When the Li interstitial (Liᵢ) in 4H-SiC (using elemental reference phases for the atomic chemical potentials) is calculated with HSE06 (remark: a lower state may be missing; not checked against measurements), the E_form (EF at midgap) is 1.23 eV, the lowest-formation-energy charge state at midgap is 1 e and the defect formation energy of the +1 charge state for EF at the valence band edge is -0.34 eV.